First-principles data

| formula | system | method | net spin on all the C atoms [electrons] | net spin on all the Rh atoms [electrons] | net spin on all the Si atoms [electrons] |
|---|---|---|---|---|---|
| 3C-silicon carbide | Rh(Si) center, 3C polytype, charge 0, spin 1/2, about C3v symmetry | PBEsol on HSE06 geometries | 0.39 | 0.13 | 0.48 |